rSCAN run on Cu1 Ga1 Te2(11-20) slab [R-3m], 6.0 Å thin film finished: electron work function = 4.87 eV
AM05 run on L10 FePd [P4/mmm], (110) surface, 3.8 Å film finished: electron work function = 4.43 eV
DFT (PBEsol) run on beta-Co(111) slab, 16.1 Å thin film finished: electron work function = 5.17 eV [observed: Co (fcc, Fm-3m): work function 5 eV]
r2SCAN+rVV10 run on Co1 Ni2 Si6(100) slab [Immm], 5.7 Å thin film finished: electron work function = 5.05 eV
DFT (LDA) run on Mg2Zn [C2/m], (001) surface, 14.2 Å film finished: electron work function = 3.08 eV
r2SCAN+rVV10 run on Fe3Ga, (111) film, about 8 Å thick finished: electron work function = 4.78 eV
DFT (r2SCAN) run on Al2 Ga1 In1 Se1 Te3(010) slab [Immm], 11.7 Å thin film (remark: doubtful) finished: electron work function = 4.20 eV
r2SCAN+rVV10 run on Cu [Fm-3m], (001) surface, 7.1 Å film finished: electron work function = 4.57 eV [observed: work function 4.6 eV (single crystal, (001) face)]
DFT (PBEsol) run on Fe3 Sn1(0001) slab [P6_3/mmc], 6.4 Å thin film finished: electron work function = 4.67 eV
DFT (PBEsol) run on C3 Nb1 Ta2(10-10) slab [P-3m1], 13.7 Å thin film finished: electron work function = 4.25 eV
DFT (PBE) run on MoNi4 [I4/m], (001) surface, 5.3 Å film finished: electron work function = 4.68 eV
DFT (LDA) run on Ge1 Si1 Zr2(100) slab [Pmn2_1], 7.6 Å thin film finished: electron work function = 3.81 eV
DFT (PBE) run on Cd1 Na2 Si1(110) slab [F-43m], 12.3 Å thin film finished: electron work function = 2.20 eV
PBE+D3(BJ) run on Mo1 Te4 W1 [Pmn2_1], 2D slab, 2L finished: electron work function = 4.43 eV
DFT (PBE) run on Ir1 Ru2(100) slab [Immm], 5.4 Å thin film finished: electron work function = 4.76 eV
DFT (LDA) run on VSiC2 [R3m], (11-20) surface, 7.7 Å film finished: electron work function = 4.61 eV